DFT results

| Crystal | Space group | System | Method | Remark | Surface energy [J/m²] |
|---|---|---|---|---|---|
| orthorhombic S₄SnZr | Imma, no. 74 | (110) slab, slab thickness = 7.7 Å | DFT (LDA) | doubtful: it includes the strain energy of another functional's geometry | 0.49 |